First-principles data

α-quartz SiO2 (space group P3221), Hf on Si's site next to a vacancy of O, charge +1, spin 1/2, about C1 symmetry, nucleus: O with 2 Si at 1.59 to 1.65 Å, 1.59 Å from the atom with the most spin by r2SCAN on HSE06 geometries (remark: this charge is never the stable one) => ¹⁷O quadrupole coupling constant -4.93 MHz, atomic spin population (Voronoi partitioning) 0.078 electrons
monoclinic HfO2 (space group P21/c, No. 14), Mn incorporated on the Hf sublattice, charge -2, spin 5/2, about C1 symmetry, nucleus: O with 2 Hf at 1.98 to 2.05 Å and 1 Mn at 2.11 Å, 2.11 Å from the atom with the most spin by r2SCAN on HSE06 geometries (remark: the sign means little, as η is near 1) => ¹⁷O quadrupole coupling constant 0.50 MHz